Simulation summary

An interstitial N atom (N(i)) in diamond cubic Si (charge 0, spin 1/2, about Cs symmetry, nucleus: Si with 1 N at 1.73 Å and 3 Si at 2.29 to 2.65 Å, with the most spin) was studied in r2SCAN on HSE06 geometries, where its spin-up minus spin-down electron count in the atom's Voronoi cell equals 0.409 electrons. A H–H defect pair (H(i)–H(i)) in sinoite (N2OSi2) (charge +1, spin 1/2, about C1 symmetry, nucleus: Si with 1 O at 1.61 Å and 3 N at 1.70 to 1.82 Å, 3.35 Å from the atom with the most spin) was studied in hybrid DFT (HSE06) (remark: this charge is never the stable one), where its spin-up minus spin-down electron count in the atom's Voronoi cell equals 0.001 electrons. Within hybrid DFT (HSE06), a H–Ti defect pair (H(i)–Ti(Si)) in beta-N4Si3 (P6_3/m) (charge 0, spin 1/2, about Cs symmetry, nucleus: Si with 4 N at 1.67 to 1.75 Å, 3.02 Å from the atom with the most spin, mean of 2 alike) is found to have a spin-up minus spin-down electron count in the atom's Voronoi cell of 0.005 electrons, a Ns↑ − Ns↓ in the atom's PAW sphere of 0.002 electrons and a p-orbital spin population in the atom's PAW sphere of 0.003 electrons. Within hybrid DFT (HSE06), an As vacancy (V(As)) in zinc-blende AsGa (charge +2, spin 1/2, about C3v symmetry, nucleus: As with 4 Ga at 2.45 to 2.46 Å, 6.02 Å from the atom with the most spin, mean of 3 alike) (remark: this charge is never the stable one) is found to have a spin-up minus spin-down electron count in the atom's Voronoi cell of 0.007 electrons and a p-orbital spin population in the atom's PAW sphere of 0.004 electrons. Within DD-PBE0 on HSE06 geometries, an interstitial Ru atom (Ru(i)) in monoclinic HfO2 (charge +2, spin 1, about Ci symmetry, nucleus: Hf with 7 O at 2.05 to 2.24 Å and 1 Ru at 2.56 Å, 2.56 Å from the atom with the most spin, mean of 2 alike) (remark: the ground state is unsure) is found to have a spin-up minus spin-down electron count in the atom's Voronoi cell of -0.010 electrons. F on N's site next to a vacancy of Ga in wurtzite GaN (P63mc) (charge +2, spin 3/2, about Cs symmetry, nucleus: F with 3 Ga at 2.09 to 2.14 Å, part of the defect, 3.56 Å from the atom with the most spin) was studied in PBEsol on HSE06 geometries (remark: a state with opposed spins is lower; the ground state is unsure), where its spin-up minus spin-down electron count in the atom's Voronoi cell equals 0.006 electrons. A F–F defect pair (F(O)–F(O)) in low quartz (O2Si) (charge -1, spin 1/2, about C1 symmetry, nucleus: F with 1 Si at 1.58 Å, part of the defect, 3.09 Å from the atom with the most spin) was studied in hybrid DFT (HSE06) (remark: this charge is never the stable one), where its spin-up minus spin-down electron count in the atom's Voronoi cell equals 0.000 electrons. Within r2SCAN on HSE06 geometries, a vacancy–Ti defect pair (V(C)–Ti(Si)) in 4H-CSi (4H polytype, charge +1, spin 1/2, on the hexagonal site of C and the quasi-cubic site of Si, about Cs symmetry, nucleus: Si with 4 C at 1.88 to 1.93 Å, 4.79 Å from the atom with the most spin) is found to have a spin-up minus spin-down electron count in the atom's Voronoi cell of 0.019 electrons. Within PBEsol on HSE06 geometries, a vacancy–N defect pair (V(O)–N(O)) in α-Al2O3 (charge +2, spin 1/2, about C1 symmetry, nucleus: Al with 4 O at 1.75 to 1.96 Å and 1 N at 1.86 Å, 1.86 Å from the atom with the most spin) is found to have a spin-up minus spin-down electron count in the atom's Voronoi cell of -0.004 electrons. Within PBEsol on HSE06 geometries, a N antisite on the Al site (N(Al)) in wurtzite AlN (P6_3mc) (charge -2, spin 1, about Cs symmetry, nucleus: Al with 4 N at 1.88 to 1.90 Å, 5.41 Å from the atom with the most spin, mean of 2 alike) is found to have a spin-up minus spin-down electron count in the atom's Voronoi cell of 0.003 electrons. A H–Zn defect pair (H(i)–Zn(In)) in bixbyite In2O3 (Ia-3) (charge +1, spin 1/2, on the In site with 6 O at a mean 2.19 Å, about C1 symmetry, nucleus: In with 6 O at 2.13 to 2.29 Å, 4.79 Å from the atom with the most spin) was studied in PBEsol on HSE06 geometries, where its spin-up minus spin-down electron count in the atom's Voronoi cell equals 0.002 electrons. Within hybrid DFT (HSE06), Cu at the Ti position (Cu(Ti)) in anatase O2Ti (charge +1, spin 2, about Cs symmetry, nucleus: Cu with 6 O at 1.94 to 2.04 Å, part of the defect and with the most spin) (remark: a lower, rearranged state exists) is found to have a spin-up minus spin-down electron count in the atom's Voronoi cell of 1.089 electrons, a Ns↑ − Ns↓ in the atom's PAW sphere of -0.010 electrons, a p-orbital spin population in the atom's PAW sphere of -0.015 electrons and a d-projected spin magnetization within the atom's PAW sphere of 1.117 electrons.